{"compound": "R-3m MgB9N(0001) on Fd-3m Ge(100)", "method": "r²SCAN+rVV10 with HSE06 band edges", "hole barrier from MgB9N into Ge [eV]": -1.14, "electron barrier from Ge into MgB9N [eV]": 0.543}